Relaxed structures from a DFT study of Ta on Hf's site near the interface of amorphous HfO2 on amorphous SiO2

They can include metastable forms and reference structures, such as a clean host or a free molecule. Learned potentials proposed many of the starting structures, and made any amorphous part.

A periodic cell (Hf39O150Si35Ta, charge -4, net moment 1 μB), relaxed in r2SCAN:
225
Lattice="11 0 0 0 11 0 0 0 24.3671" pbc="T T T"
O 5.338 10.071 0.06
Si 7.984 2.339 0.16
Hf 8.065 7.306 0.152
Ta 3.322 10.741 0.216
O 1.177 3.309 0.538
O 0.773 8.666 0.482
O 7.03 1.21 0.876
Hf 4.356 7.613 0.914
O 9.3 2.76 1.027
Hf 10.569 4.611 1.143
O 1.55 0.351 1.158
O 6.304 7.893 1.226
Hf 10.84 10.32 1.259
O 8.697 5.74 1.391
O 9.047 8.677 1.368
Hf 7.271 10.044 1.458
O 3.989 0.854 1.841
O 3.459 9.243 1.848
O 9.082 0.126 1.942
Hf 2.279 2.128 2.015
O 0.586 5.952 2.159
O 3.442 6.656 2.443
O 4.249 3.344 2.454
Hf 5.675 1.911 2.679
O 0.235 1.644 2.922
O 7.39 2.993 2.897
O 5.835 10.774 2.902
O 0.228 9.189 2.961
Hf 9.264 1.893 3.073
O 9.824 4.104 3.207
Hf 7.924 4.952 3.19
Hf 1.62 7.554 3.217
O 1.786 3.647 3.347
O 7.555 9.141 3.265
Hf 9.394 8.361 3.424
Hf 3.684 10.435 3.484
Hf 3.976 5.014 3.646
O 5.969 5.454 3.579
O 2.543 1.024 3.873
Hf 0.477 5.052 4.217
O 8.173 0.599 4.303
O 8.349 6.683 4.284
O 10.902 7.146 4.389
O 2.75 8.791 4.452
O 5.389 1.705 4.623
O 2.294 6.037 4.661
Hf 6.669 10.115 4.81
Hf 1.093 2.063 4.906
O 9.952 2.262 5.156
O 4.679 10.192 5.194
O 3.891 3.893 5.329
O 9.232 9.151 5.324
O 7.665 4.41 5.388
O 6.158 8.198 5.364
O 0.3 0.186 5.633
O 4.554 6.296 5.591
Hf 6.58 6.252 5.577
O 1.302 3.837 5.84
Hf 9.206 0.342 6.03
O 10.19 5.292 6.017
Hf 4.113 8.345 6.075
Hf 9.838 7.29 6.16
Hf 4.456 2.204 6.325
Hf 9.122 3.631 6.505
Hf 2.698 5.175 6.545
O 2.44 1.611 6.584
O 7.286 10.679 6.653
O 8.03 6.777 7.026
O 8.395 1.845 7.127
O 0.429 8.089 7.128
Hf 0.861 10.13 7.178
O 2.781 9.691 7.329
O 3.108 7.039 7.424
O 4.895 0.594 7.51
O 5.917 2.932 7.593
O 9.812 10.337 7.739
O 5.103 8.716 7.816
O 0.019 3.037 8.033
O 3.416 3.676 7.964
O 1.219 5.521 8.056
O 5.782 5.755 8.144
Hf 6.786 1.017 8.159
Hf 1.86 2.226 8.428
O 8.806 4.248 8.444
O 0.873 0.457 8.684
Hf 1.638 7.437 8.771
Hf 7.744 5.998 8.893
Hf 4.129 10.243 8.921
Hf 5.085 4.033 9.222
Hf 10.805 4.626 9.223
O 9.728 6.474 9.325
Hf 4.89 7.41 9.346
O 3.302 1.229 9.517
O 6.243 10.529 9.495
O 8.461 1.157 9.629
O 0.37 8.934 9.632
O 3.133 8.469 9.672
Hf 10.075 10.772 9.701
O 6.942 7.559 9.839
O 3.759 5.79 9.943
O 5.941 2.202 10.064
O 6.888 4.603 10.201
O 1.389 3.546 10.289
O 1.036 6.287 10.52
Hf 7.955 2.887 10.579
O 8.995 9.261 10.652
O 9.826 3.671 10.904
Hf 10.352 7.672 10.897
Hf 6.949 9.334 10.898
O 3.971 3.632 11.036
O 10.812 0.851 11.162
Hf 4.203 1.652 11.321
O 4.045 10.532 11.262
Hf 2.572 5.077 11.398
O 5.107 8.184 11.463
Hf 0.283 2.583 11.825
O 8.99 6.606 12.011
Si 4.196 9.264 12.244
O 7.233 10.821 12.191
O 2.365 1.792 12.326
O 7.811 2.375 12.448
O 0.3 7.956 12.607
O 5.368 1.559 12.931
Si 6.92 1.142 13.037
O 1.005 4.321 12.958
O 3.438 5.906 13.019
O 2.868 8.74 13.014
O 7.254 8.201 13.062
Si 8.381 7.063 13.398
O 5.149 9.72 13.521
Si 1.816 1.416 13.821
O 0.308 1.946 13.765
Si 0.028 7.599 14.136
O 1.855 10.854 14.114
Si 6.139 8.649 14.188
O 9.608 4.117 14.276
O 7.691 5.867 14.251
Si 0.212 4.528 14.381
Si 4.285 6.03 14.363
O 9.436 7.799 14.405
Si 2.257 9.343 14.39
O 5.334 7.282 14.477
O 7.348 0.891 14.598
O 5.042 4.6 14.608
O 0.377 6.112 14.628
O 2.779 2.152 14.885
O 0.972 8.586 14.997
Si 8.393 4.733 15.165
O 6.999 9.361 15.379
O 3.367 9.299 15.571
O 3.423 6.255 15.748
O 7.2 3.792 15.779
O 0.686 3.881 15.797
Si 7.619 10.841 15.762
Si 5.581 3.9 15.965
O 9.189 10.919 16.215
O 4.925 2.445 16.286
Si 3.371 1.997 16.369
O 9.157 5.378 16.438
O 0.29 1.433 16.848
O 3.082 0.52 16.93
Si 3.356 9.946 17.038
O 6.869 0.275 17.131
Si 0.872 2.954 17.091
O 5.044 4.814 17.221
Si 4.163 6.191 17.189
Si 9.973 0.664 17.427
O 2.475 2.928 17.357
O 5.266 7.349 17.446
O 4.78 9.844 17.705
Si 8.922 5.714 17.986
O 2.365 9.095 17.985
O 7.575 6.526 18.141
O 9.124 1.836 18.195
Si 6.171 10.354 18.238
O 3.054 6.472 18.337
O 0.14 3.482 18.447
O 10.157 6.585 18.522
Si 6.409 7.492 18.584
O 7 9.001 18.571
O 10.312 10.578 18.579
O 8.702 4.354 18.82
Si 2.591 7.879 19.044
Si 9.675 3.102 19.059
O 5.936 0.197 19.572
O 1.197 7.617 19.737
Si 10.659 7.24 19.91
O 5.881 7.056 20.047
Si 9.878 10.22 20.112
O 3.661 8.364 20.163
O 9.863 8.612 20.239
O 8.391 10.748 20.448
O 9.674 2.818 20.657
Si 6.987 0.483 20.756
O 7.193 2.073 20.774
O 10.481 6.16 21.091
Si 4.722 7.542 21.091
O 10.927 10.947 21.096
Si 8.353 2.826 21.617
O 3.915 6.278 21.681
O 7.813 4.303 21.942
O 6.329 10.988 22.124
O 5.441 8.511 22.169
Si 0.453 0.31 22.595
O 1.024 1.85 22.581
O 5.205 4.229 22.589
O 1.071 7.493 22.578
O 2.592 4.113 22.74
Si 10.702 6.566 22.67
Si 3.876 5.135 22.864
O 1.72 10.241 22.859
O 8.538 2.014 23.008
Si 6.692 4.622 23.094
O 9.453 7.435 23.131
Si 6.123 9.695 23.062
Si 1.963 2.817 23.524
O 6.799 6.158 23.461
Si 1.644 8.676 23.517
O 10.807 5.287 23.637
O 7.534 9.283 23.744
O 10.4 10.979 23.733
O 3.237 8.565 23.791
O 3.098 1.881 24.177
O 3.97 5.903 24.262
O 7.025 3.652 24.362

A periodic cell (Hf39O150Si35Ta, charge -2, net moment 1 μB), relaxed in r2SCAN:
225
Lattice="11 0 0 0 11 0 0 0 24.3671" pbc="T T T"
O 7.034 3.705 0.037
O 5.347 10.079 0.08
Si 7.978 2.379 0.18
Hf 8.066 7.344 0.157
Ta 3.347 10.769 0.194
O 1.183 3.332 0.553
O 0.885 8.711 0.696
O 7 1.272 0.906
Hf 4.389 7.641 0.887
O 9.295 2.803 1.066
O 1.63 0.39 1.159
Hf 10.591 4.612 1.154
O 6.323 7.925 1.261
O 9.055 8.706 1.397
Hf 10.86 10.482 1.422
O 8.718 5.815 1.487
Hf 7.256 10.062 1.465
O 4.027 0.885 1.839
O 3.434 9.245 1.876
O 8.992 0.155 1.954
Hf 2.303 2.142 1.996
O 0.658 5.889 2.25
O 3.472 6.704 2.435
O 4.182 3.394 2.505
Hf 5.66 1.954 2.682
O 0.125 1.323 2.902
O 5.845 10.793 2.927
O 7.37 3.037 2.956
O 0.193 9.21 3.032
Hf 9.222 1.879 3.094
Hf 1.637 7.686 3.101
O 9.824 4.126 3.218
Hf 7.915 4.988 3.231
O 7.545 9.139 3.293
O 1.488 3.45 3.357
Hf 9.35 8.31 3.391
Hf 3.732 10.457 3.458
Hf 4.024 5.112 3.661
O 5.998 5.514 3.654
O 2.548 1.016 3.86
O 8.166 0.602 4.344
Hf 0.415 5.011 4.29
O 8.38 6.685 4.33
O 10.942 7.131 4.354
O 2.735 8.759 4.418
O 2.212 5.985 4.544
O 5.363 1.702 4.618
Hf 6.664 10.09 4.839
Hf 1.128 1.966 4.94
O 10.011 2.309 5.14
O 4.672 10.17 5.191
O 3.866 3.883 5.293
O 9.276 9.121 5.296
O 7.686 4.437 5.445
O 6.141 8.155 5.401
O 4.479 6.273 5.569
O 0.306 0.157 5.681
Hf 6.543 6.223 5.722
O 1.271 3.873 5.781
Hf 9.217 0.326 6.045
O 10.21 5.317 5.996
Hf 4.086 8.354 6.085
Hf 9.841 7.315 6.169
Hf 4.461 2.209 6.326
O 2.427 1.643 6.587
Hf 9.145 3.616 6.559
Hf 2.744 5.148 6.559
O 7.309 10.652 6.667
O 8.076 6.83 7.049
O 8.401 1.841 7.111
O 0.441 8.05 7.125
Hf 0.845 10.088 7.242
O 2.777 9.693 7.314
O 3.101 7.023 7.396
O 4.904 0.589 7.496
O 5.922 2.934 7.573
O 5.098 8.717 7.805
O 9.794 10.321 7.754
O 3.424 3.692 7.924
O 0.021 3.051 7.992
O 1.248 5.491 8.024
O 5.859 5.773 8.018
Hf 6.782 1.011 8.172
Hf 1.857 2.218 8.482
O 8.817 4.255 8.464
O 0.865 0.472 8.697
Hf 1.654 7.406 8.778
Hf 7.789 6.035 8.914
Hf 4.136 10.239 8.926
Hf 5.115 4.037 9.215
Hf 10.832 4.622 9.232
O 9.783 6.484 9.286
Hf 4.913 7.427 9.351
O 3.329 1.24 9.501
O 6.247 10.526 9.51
O 8.474 1.183 9.624
O 0.398 8.937 9.584
O 3.142 8.452 9.653
Hf 10.061 10.802 9.723
O 6.958 7.586 9.824
O 3.803 5.78 9.908
O 5.966 2.221 10.037
O 6.88 4.641 10.175
O 1.402 3.523 10.265
O 1.065 6.261 10.499
Hf 7.968 2.915 10.579
O 9.027 9.271 10.659
O 9.847 3.684 10.897
Hf 10.386 7.685 10.891
Hf 6.986 9.348 10.936
O 3.994 3.631 11.003
O 10.825 0.866 11.167
Hf 4.211 1.649 11.337
O 4.031 10.537 11.253
Hf 2.612 5.073 11.41
O 5.128 8.21 11.433
Hf 0.292 2.594 11.858
O 8.991 6.633 11.955
Si 4.215 9.274 12.244
O 7.287 10.861 12.169
O 2.384 1.829 12.322
O 7.834 2.409 12.442
O 0.348 7.935 12.578
O 5.404 1.567 12.91
Si 6.962 1.166 13.043
O 1.036 4.334 12.955
O 3.484 5.909 12.997
O 7.282 8.226 13.039
O 2.909 8.727 13.027
Si 8.406 7.074 13.366
O 5.194 9.74 13.491
Si 1.858 1.436 13.831
O 0.337 1.936 13.771
Si 0.07 7.614 14.122
O 1.948 10.872 14.083
O 7.721 5.881 14.22
Si 6.171 8.668 14.185
O 9.644 4.156 14.27
Si 0.248 4.556 14.395
Si 4.32 6.045 14.359
O 5.365 7.301 14.448
O 9.473 7.806 14.355
Si 2.303 9.357 14.398
O 7.393 0.902 14.592
O 5.072 4.617 14.602
O 0.437 6.138 14.628
O 2.809 2.194 14.881
O 0.986 8.633 14.969
Si 8.422 4.764 15.164
O 7.03 9.378 15.369
O 3.398 9.3 15.588
O 3.454 6.285 15.734
O 7.229 3.822 15.775
O 0.707 3.891 15.802
Si 7.634 10.86 15.778
Si 5.609 3.927 15.97
O 4.948 2.474 16.288
O 9.191 10.927 16.27
Si 3.395 2.026 16.372
O 9.177 5.425 16.434
O 3.099 0.539 16.901
O 0.295 1.45 16.867
O 6.833 0.302 17.111
Si 0.886 2.968 17.106
Si 3.36 9.967 17.053
O 5.066 4.847 17.216
Si 4.19 6.227 17.184
O 2.49 2.943 17.364
O 5.302 7.378 17.434
Si 9.987 0.684 17.47
O 4.764 9.863 17.762
Si 8.947 5.744 17.991
O 2.349 9.126 17.991
O 9.129 1.855 18.227
O 7.616 6.578 18.156
Si 6.167 10.39 18.247
O 3.077 6.518 18.327
O 0.151 3.504 18.458
O 10.196 6.587 18.548
Si 6.435 7.533 18.581
O 7.015 9.046 18.57
O 10.343 10.621 18.642
O 8.713 4.381 18.817
Si 2.603 7.914 19.049
Si 9.685 3.131 19.072
O 5.952 0.242 19.579
O 1.229 7.635 19.782
Si 10.688 7.259 19.928
O 5.899 7.097 20.047
O 3.676 8.402 20.168
Si 9.88 10.233 20.157
O 9.878 8.622 20.261
O 8.39 10.758 20.483
O 9.682 2.863 20.678
Si 6.993 0.511 20.77
O 7.203 2.1 20.811
O 10.523 6.191 21.133
Si 4.734 7.572 21.083
O 10.891 10.938 21.201
Si 8.364 2.861 21.636
O 3.928 6.307 21.683
O 7.82 4.336 21.977
O 6.326 0.014 22.141
O 5.449 8.519 22.196
O 1.019 1.86 22.631
O 5.205 4.255 22.619
Si 0.431 0.324 22.68
Si 10.689 6.607 22.702
O 1.057 7.522 22.725
O 2.582 4.154 22.754
Si 3.878 5.17 22.862
O 8.551 2.055 23.041
O 1.695 10.256 22.963
Si 6.691 4.651 23.116
O 9.442 7.486 23.142
Si 6.13 9.715 23.063
Si 1.976 2.845 23.524
O 6.797 6.184 23.508
Si 1.641 8.706 23.646
O 10.745 5.332 23.7
O 3.256 8.609 23.81
O 7.537 9.309 23.768
O 10.419 0.017 23.869
O 3.124 1.933 24.193
O 3.967 5.938 24.268

A periodic cell (Hf39O150Si35Ta, charge -1, net moment 2 μB), relaxed in r2SCAN:
225
Lattice="11 0 0 0 11 0 0 0 24.3671" pbc="T T T"
O 7.028 3.695 0.057
Hf 8.064 7.346 0.149
O 5.32 10.056 0.096
Si 7.981 2.376 0.186
Ta 3.32 10.767 0.197
O 1.175 3.333 0.567
O 0.816 8.713 0.608
O 7.01 1.259 0.923
Hf 4.383 7.653 0.892
O 9.297 2.805 1.076
O 1.596 0.374 1.172
Hf 10.604 4.631 1.154
O 6.319 7.93 1.282
O 9.051 8.704 1.408
Hf 10.843 10.424 1.359
O 8.725 5.811 1.479
Hf 7.256 10.048 1.478
O 4.008 0.867 1.852
O 3.361 9.206 1.924
O 9.016 0.144 1.971
Hf 2.274 2.124 2.005
O 0.661 5.904 2.274
O 3.482 6.689 2.449
O 4.202 3.382 2.509
Hf 5.664 1.942 2.671
O 0.161 1.411 2.934
O 5.834 10.775 2.93
O 7.375 3.028 2.964
O 0.22 9.181 3.008
Hf 9.239 1.88 3.087
Hf 1.679 7.679 3.143
O 9.833 4.134 3.23
Hf 7.92 4.978 3.2
O 7.564 9.147 3.32
O 1.545 3.486 3.378
Hf 9.371 8.308 3.406
Hf 3.725 10.451 3.47
Hf 4.028 5.092 3.65
O 6.001 5.514 3.64
O 2.554 1.011 3.884
Hf 0.42 5.017 4.304
O 8.37 6.677 4.326
O 8.171 0.604 4.358
O 10.946 7.128 4.392
O 2.741 8.751 4.49
O 5.382 1.684 4.622
O 2.226 5.988 4.569
Hf 6.668 10.115 4.841
Hf 1.126 1.987 4.933
O 9.999 2.317 5.165
O 4.674 10.18 5.21
O 3.904 3.888 5.315
O 9.303 9.11 5.318
O 7.661 4.428 5.443
O 6.157 8.184 5.442
O 4.501 6.292 5.574
O 0.298 0.17 5.659
Hf 6.564 6.234 5.671
O 1.289 3.879 5.801
O 10.203 5.303 6.013
Hf 9.214 0.347 6.058
Hf 4.126 8.367 6.11
Hf 9.849 7.305 6.193
Hf 4.467 2.197 6.311
O 2.442 1.64 6.583
Hf 9.109 3.619 6.552
Hf 2.768 5.158 6.56
O 7.31 10.651 6.694
O 8.069 6.796 7.054
O 0.469 8.042 7.136
O 8.39 1.836 7.151
Hf 0.84 10.084 7.194
O 2.786 9.712 7.343
O 3.163 7.022 7.446
O 4.9 0.559 7.526
O 5.927 2.884 7.582
O 9.823 10.318 7.751
O 3.431 3.694 7.929
O 5.092 8.744 7.887
O 0.02 3.044 7.998
O 1.263 5.51 8.024
O 5.838 5.767 8.071
Hf 6.785 0.975 8.212
Hf 1.845 2.243 8.457
O 8.819 4.249 8.469
O 0.911 0.453 8.669
Hf 1.681 7.415 8.786
Hf 7.801 6.028 8.932
Hf 4.031 10.335 8.927
Hf 5.124 4.004 9.216
Hf 10.836 4.627 9.221
O 9.793 6.488 9.277
Hf 4.915 7.366 9.32
O 3.336 1.274 9.485
O 8.445 1.107 9.645
O 0.43 8.936 9.604
O 6.11 10.441 9.587
O 3.196 8.483 9.662
Hf 10.117 10.783 9.717
O 6.949 7.589 9.811
O 3.804 5.785 9.914
O 5.975 2.195 10.041
O 6.89 4.615 10.179
O 1.403 3.539 10.263
O 1.083 6.273 10.499
Hf 7.985 2.896 10.569
O 9.068 9.263 10.654
O 9.847 3.694 10.885
Hf 10.416 7.666 10.901
O 4.006 3.636 10.998
Hf 7.062 9.353 10.984
O 10.85 0.898 11.127
O 3.898 10.577 11.247
O 5.137 8.321 11.29
Hf 4.206 1.663 11.361
Hf 2.603 5.062 11.424
Hf 0.29 2.615 11.868
O 8.989 6.641 11.942
Si 4.186 9.299 12.189
O 7.34 10.876 12.184
O 2.383 1.881 12.323
O 7.847 2.424 12.438
O 0.363 7.92 12.586
O 5.421 1.559 12.898
O 1.032 4.352 12.962
O 3.488 5.906 12.988
O 7.27 8.221 13.007
O 2.932 8.691 13.008
Si 6.985 1.183 13.052
Si 8.407 7.075 13.358
O 5.206 9.745 13.407
Si 1.857 1.433 13.823
O 0.33 1.917 13.759
O 1.984 10.862 14.003
Si 0.071 7.625 14.134
O 7.719 5.89 14.212
Si 6.156 8.681 14.157
O 9.643 4.168 14.26
O 9.47 7.826 14.337
Si 0.244 4.571 14.408
Si 4.318 6.046 14.357
O 5.353 7.315 14.412
Si 2.324 9.353 14.371
O 7.392 0.928 14.601
O 5.073 4.621 14.594
O 0.43 6.152 14.65
O 2.8 2.183 14.881
O 0.998 8.653 14.957
Si 8.416 4.768 15.16
O 7.012 9.4 15.33
O 3.422 9.315 15.557
O 3.455 6.292 15.728
O 7.224 3.822 15.759
O 0.703 3.885 15.8
Si 7.63 10.87 15.778
Si 5.604 3.924 15.964
O 4.942 2.47 16.274
O 9.187 10.925 16.257
Si 3.39 2.019 16.373
O 9.17 5.428 16.427
O 3.09 0.529 16.892
O 0.289 1.445 16.863
Si 3.366 9.959 17.038
O 6.832 0.299 17.113
Si 0.881 2.962 17.109
O 5.059 4.842 17.207
Si 4.183 6.221 17.184
O 2.486 2.937 17.361
O 5.289 7.377 17.432
Si 9.98 0.678 17.465
O 4.766 9.863 17.752
Si 8.934 5.74 17.988
O 2.356 9.102 17.959
O 7.595 6.562 18.146
O 9.123 1.848 18.225
Si 6.166 10.385 18.249
O 3.069 6.5 18.325
O 0.144 3.498 18.458
O 10.176 6.593 18.541
Si 6.426 7.529 18.578
O 7.015 9.04 18.561
O 10.323 10.605 18.63
O 8.704 4.374 18.809
Si 2.595 7.902 19.036
Si 9.676 3.126 19.07
O 5.946 0.23 19.586
O 1.214 7.635 19.76
Si 10.675 7.259 19.921
O 5.894 7.102 20.048
O 3.662 8.392 20.163
Si 9.869 10.231 20.15
O 9.872 8.622 20.271
O 8.381 10.755 20.494
O 9.666 2.86 20.678
Si 6.982 0.503 20.78
O 7.186 2.093 20.827
O 10.507 6.186 21.123
Si 4.724 7.569 21.079
O 10.89 10.954 21.175
Si 8.353 2.856 21.641
O 3.925 6.302 21.686
O 7.811 4.331 21.993
O 6.312 0.006 22.153
O 5.43 8.511 22.206
O 1.011 1.876 22.628
O 5.196 4.252 22.646
Si 0.427 0.339 22.651
Si 10.695 6.609 22.686
O 1.067 7.522 22.669
O 2.579 4.159 22.778
Si 3.874 5.176 22.872
O 1.695 10.273 22.936
O 8.547 2.054 23.049
Si 6.685 4.643 23.133
O 9.45 7.483 23.148
Si 6.109 9.708 23.072
Si 1.967 2.848 23.533
O 6.794 6.176 23.53
Si 1.626 8.713 23.594
O 10.77 5.347 23.704
O 10.409 0.026 23.837
O 3.233 8.625 23.825
O 7.52 9.306 23.781
O 3.1 1.921 24.213
O 3.963 5.959 24.273

A periodic cell (Hf39O150Si35Ta, net moment 1 μB), relaxed in r2SCAN:
225
Lattice="11 0 0 0 11 0 0 0 24.3671" pbc="T T T"
O 6.987 3.677 0.029
Si 8.031 2.433 0.182
Hf 7.824 7.365 0.258
O 0.637 8.922 0.548
O 1.11 3.468 0.581
O 7.114 1.281 0.946
O 9.3 2.908 1.098
Hf 4.096 7.553 1.075
Hf 10.526 4.799 1.214
O 5.986 7.813 1.343
O 1.963 0.195 1.371
O 8.873 8.688 1.492
Hf 0.005 10.57 1.538
O 4.165 1.061 1.59
O 8.601 5.885 1.556
Hf 7.45 10.209 1.635
O 9.146 0.205 2.041
Hf 2.329 2.29 2.014
O 0.572 5.977 2.387
O 3.067 8.873 2.444
O 3.294 6.464 2.546
O 4.211 3.372 2.57
Hf 5.726 1.994 2.725
O 0.262 1.465 2.766
O 5.81 10.82 2.794
O 7.397 3.054 2.988
O 0.167 9.135 3.036
Hf 9.294 1.988 3.124
Hf 3.717 10.596 3.106
O 9.801 4.187 3.252
Hf 7.859 5.018 3.315
O 1.598 3.565 3.401
Hf 1.647 7.673 3.475
Hf 9.329 8.271 3.47
O 7.558 9.256 3.465
O 5.947 5.492 3.698
O 2.675 1.159 3.788
Hf 3.981 5.049 3.791
O 8.151 0.686 4.317
Hf 0.369 4.995 4.413
O 8.268 6.716 4.412
O 10.823 7.058 4.495
O 5.441 1.524 4.664
O 2.163 5.951 4.742
O 4.422 10.013 4.881
Hf 6.469 10.219 4.859
Hf 1.213 1.997 4.954
O 10.064 2.378 5.096
O 2.145 8.686 5.136
O 9.432 9.086 5.34
O 0.301 0.197 5.448
O 3.898 3.806 5.386
O 7.637 4.436 5.481
O 6.083 8.241 5.483
O 4.455 6.283 5.61
Hf 6.518 6.294 5.759
O 1.278 3.836 5.861
Hf 9.239 0.255 5.984
O 10.168 5.267 6.124
Hf 4.038 8.358 6.182
Hf 9.812 7.281 6.313
Hf 4.477 2.126 6.377
O 2.463 1.572 6.557
Hf 9.073 3.559 6.575
O 7.319 10.588 6.632
Hf 2.762 5.087 6.686
Hf 0.992 9.859 6.757
O 8.441 1.734 7.101
O 8.018 6.811 7.126
O 0.458 7.927 7.241
O 2.849 9.666 7.41
O 4.93 0.44 7.477
O 3.186 6.954 7.545
O 5.968 2.79 7.604
O 9.938 10.18 7.592
O 5.096 8.668 7.907
O 0.019 2.953 8.01
O 3.441 3.559 7.963
O 1.284 5.449 8.089
O 5.839 5.689 8.068
Hf 6.828 0.893 8.212
O 1.002 0.225 8.348
Hf 1.787 2.042 8.508
O 8.796 4.145 8.487
Hf 1.692 7.373 8.876
Hf 7.795 5.942 8.977
Hf 4.054 10.274 8.986
Hf 5.128 3.921 9.247
Hf 10.846 4.54 9.225
O 9.788 6.399 9.284
Hf 4.913 7.295 9.347
O 3.356 1.184 9.507
Hf 10.28 10.625 9.523
O 8.481 1.015 9.592
O 6.141 10.372 9.569
O 3.218 8.441 9.719
O 0.465 8.867 9.699
O 6.948 7.495 9.843
O 3.815 5.705 9.928
O 5.993 2.1 10.043
O 6.891 4.525 10.198
O 1.435 3.496 10.251
Hf 8.02 2.795 10.526
O 1.088 6.234 10.564
O 9.087 9.206 10.559
O 0.128 0.957 10.695
O 9.867 3.616 10.878
Hf 10.399 7.606 10.931
O 4.04 3.561 11.015
Hf 7.11 9.293 10.966
O 5.169 8.268 11.304
O 3.939 10.52 11.28
Hf 4.259 1.596 11.399
Hf 2.612 4.978 11.436
Hf 0.321 2.522 11.81
O 9.018 6.573 12.004
Si 4.218 9.232 12.213
O 7.361 10.794 12.182
O 2.426 1.832 12.32
O 7.941 2.318 12.4
O 0.3 8.069 12.591
O 5.495 1.52 12.92
O 1.041 4.257 12.924
Si 7.056 1.113 13.048
O 3.51 5.832 12.983
O 7.288 8.169 13.013
O 2.965 8.6 13.021
Si 8.419 7.035 13.406
O 5.221 9.696 13.437
O 0.317 1.746 13.659
Si 1.869 1.357 13.798
O 2.066 10.796 13.979
Si 0.057 7.664 14.121
Si 6.18 8.631 14.168
O 9.667 4.123 14.267
Si 0.258 4.572 14.349
O 7.738 5.853 14.264
Si 4.345 5.989 14.346
O 5.372 7.263 14.414
O 9.462 7.813 14.388
Si 2.36 9.286 14.375
O 0.442 6.157 14.495
O 7.513 0.859 14.583
O 5.113 4.572 14.587
O 2.761 2.147 14.873
O 1.02 8.625 14.982
Si 8.448 4.718 15.183
O 7.054 9.342 15.337
O 3.446 9.258 15.572
O 3.463 6.227 15.707
O 7.255 3.772 15.784
O 0.782 3.966 15.75
Si 7.684 10.811 15.779
Si 5.628 3.874 15.961
O 4.939 2.425 16.251
O 9.224 10.851 16.335
Si 3.381 1.984 16.354
O 9.232 5.382 16.438
O 0.3 1.543 16.694
O 3.057 0.497 16.879
Si 0.915 3.024 17.047
Si 3.336 9.926 17.036
O 6.809 0.273 17.053
O 5.085 4.803 17.201
Si 4.191 6.169 17.16
O 2.51 2.937 17.342
Si 10.09 0.724 17.403
O 5.27 7.354 17.405
O 4.721 9.85 17.787
O 2.317 9.047 17.937
Si 8.944 5.739 17.979
O 9.191 1.876 18.147
O 7.595 6.554 18.071
Si 6.147 10.368 18.195
O 3.077 6.445 18.305
O 0.17 3.53 18.413
Si 6.428 7.516 18.521
O 7.002 9.028 18.512
O 10.155 6.603 18.583
O 10.723 10.779 18.578
O 8.706 4.38 18.81
Si 9.704 3.144 19.024
Si 2.59 7.846 18.999
O 5.972 0.239 19.533
O 1.253 7.525 19.789
Si 10.68 7.309 19.929
O 8.573 10.959 19.921
O 5.927 7.102 20.013
Si 10.055 10.357 19.998
O 3.67 8.389 20.098
O 9.996 8.761 20.156
Si 7.194 0.473 20.538
O 9.659 2.883 20.643
O 7.202 2.04 20.854
Si 4.734 7.571 21.002
O 10.373 6.383 21.222
O 10.809 0.023 21.28
Si 8.351 2.876 21.615
O 3.925 6.316 21.613
O 7.707 4.316 21.946
O 7.023 10.594 21.856
O 5.364 8.515 22.176
O 0.922 2.066 22.572
Si 0.372 0.529 22.695
O 2.459 4.296 22.699
O 5.086 4.26 22.71
O 0.956 7.767 22.677
Si 3.797 5.245 22.821
Si 10.548 6.855 22.772
Si 6.113 9.777 22.851
O 8.614 2.127 23.047
O 1.731 10.502 22.972
Si 6.613 4.625 23.115
O 9.247 7.65 23.264
O 4.983 10.815 23.411
Si 1.813 3.058 23.501
O 6.728 6.157 23.512
Si 1.55 8.907 23.635
O 10.715 5.603 23.797
O 10.547 0.296 24.03
O 3.133 8.918 24.102
O 7.082 9.39 24.09
O 2.976 2.108 24.162
O 3.762 6.058 24.205
Ta 3.365 0.12 24.28
